- intermetallic ZrNi2Ir (P4/mmm): DFT (r2SCAN) bulk modulus 213 GPa
- HfPd6In (P4/mmm): DFT (r2SCAN) bulk modulus 174 GPa
- intermetallic Sc5MgIn2 (Amm2): DFT (r2SCAN) bulk modulus 64 GPa
- C24H22Cl2N4O6 (P-1): r²SCAN+rVV10 bulk modulus 17 GPa
- Na2Rb2SeS (P4mm): r²SCAN+rVV10 bulk modulus 24 GPa
- Ag3Bi3MnSe8 (R-3m): r²SCAN+rVV10 bulk modulus 56 GPa
- intermetallic MgPt2Al5 (Immm): DFT (r2SCAN) bulk modulus 99 GPa
- Sr2Ga2S5 (Pbca): DFT (r2SCAN) bulk modulus 44 GPa
- Ta4Fe5Zn (P4/mmm): DFT (r2SCAN) bulk modulus 191 GPa
- TlSbF4 (P21/c): DFT (r2SCAN) bulk modulus 20 GPa
- La3SbN2 (Pmmn): DFT (r2SCAN) bulk modulus 69 GPa
- intermetallic TaNi9Al2 (P4/mmm): DFT (r2SCAN) bulk modulus 216 GPa
- MoInSbO6 (P42nm): DFT (r2SCAN) bulk modulus 211 GPa
- indium tin selenide InSnSe3 (P-31m): r²SCAN+rVV10 bulk modulus 30 GPa
- intermetallic Ta4VRu3 (Pmmm): DFT (r2SCAN) bulk modulus 258 GPa
- yttrium palladium antimonide Y2PdSb2 (P63mc): r²SCAN+rVV10 bulk modulus 82 GPa
- intermetallic BaPtSn2 (Cmcm): DFT (r2SCAN) bulk modulus 59 GPa
- calcium molybdenum nitride Ca2MoN3 (P-1): DFT (r2SCAN) bulk modulus 98 GPa
- yttrium gold telluride Y6AuTe2 (Pnma): r²SCAN+rVV10 bulk modulus 63 GPa
- GeSi2As3 (C2/m): r²SCAN+rVV10 bulk modulus 33 GPa
- intermetallic La8Cu2In (C2/m): DFT (r2SCAN) bulk modulus 36 GPa
- Ag2Ge3Te4 (C2/m): r²SCAN+rVV10 bulk modulus 36 GPa
- clinopyroxene ZnCaGe2O6 (C2/c): DFT (r2SCAN) bulk modulus 108 GPa
- intermetallic PtAgAu (C2/m): DFT (r2SCAN) bulk modulus 166 GPa
- intermetallic Mg4In3Ga2 (C2/m): DFT (r2SCAN) bulk modulus 50 GPa
- CaZr4Rh5 (P4/mmm): DFT (r2SCAN) bulk modulus 122 GPa
- intermetallic Ca3Rh2Ag (P4/mmm): DFT (r2SCAN) bulk modulus 59 GPa
- barium lanthanum sulfide Ba9La2S12 (C2/m): r²SCAN+rVV10 bulk modulus 46 GPa
- vanadium ruthenium germanide V4Ru5Ge (P4/mmm): DFT (r2SCAN) bulk modulus 246 GPa
- RhGeSe (P21): DFT (r2SCAN) bulk modulus 130 GPa
- GaInSeS (P3m1): r²SCAN+rVV10 bulk modulus 30 GPa
- Sr4GaTaO8 (Cmmm): DFT (r2SCAN) bulk modulus 133 GPa